Simulation summary

Compound & System & Method & Result \\
\hline
gaseous SiOClBr & name: bromochlorooxosilicon & ωB97X-D3(BJ) & zero-point energy 0.189 eV \\
gaseous MoCl2(NH2)⁻ & quintet, anion of: amidodichloromolybdenum & ωB97X-D3(BJ) & zero-point energy 0.713 eV; harmonic wavenumber of the lowest-frequency vibration 59 1/cm; maximum harmonic vibrational wavenumber 3622 1/cm \\